| crystal | symmetry | system | theory | remark | magnetization M [μB/atom] |
|---|---|---|---|---|---|
| Hf4VCN4 | I4mm | - | MS0 | doubtful: the cell isn't fully relaxed | 0.00 |
| Co₃V | I4/mmm | same cell size and shape as VPd₃ | DFT (LDA) | doubtful | 0.65 |
| FeTlCl₆ | R3̄ | - | DFT (LDA) | - | 0.59 |
| Co₂Pd₃ | Cmmm | all spins aligned parallel | DFT-r2SCAN | - | 1.01 |
| Cr₂CoSe₄ | C2/m | (001) in-plane biaxial strain of +1.5% | vdW-DF-C09 | - | 1.00 |
| GaCu₂Mn | P4/mmm | - | DFT-r2SCAN | not the ground state | 0.93 |
| Pd2Ni13 | P-1 | on the lattice of Pd2Cu13 | DFT-HSE06 | - | 0.87 |
| Sm₂O₂Se | P3̄m1 | - | DFT-HSE06 | - | 2.00 |
| PdFe₅Cu₂ | Imm2 | - | HISS | - | 1.98 |
| GaRu₂Mn | R3̄m | (101̄0) in-plane biaxial strain of -0.75% | DFT-r2SCAN | - | 0.00 |
| Fe₄MnTi | F4̄3m | applied [001]–[110] shear of +2.25% | AM05 | - | 1.60 |
| CuBa₂Si₂O₇ | P4̄2₁m | under 4 GPa pressure | r2SCAN+rVV10 | - | 0.08 |
| PdPtNi₆ | Cm | - | DFT-HSE06 | - | 0.82 |
| IrFe₃ | P4/mmm | - | DFT-PBEsol | - | 2.19 |
| CoNi5Cu4 | P4/mmm | -2.4% uniaxial strain along [100] | vdW-DF-C09 | - | 0.30 |
| Ce2GeCl2 | P-3m1 | at 2 GPa | MS1 | - | 0.40 |